Simulation summary

r²SCAN gives tetragonal Cu$_2$PtRh (P4/mmm) a lattice constant a of 3.846 Å and a lattice constant c of 3.550 Å.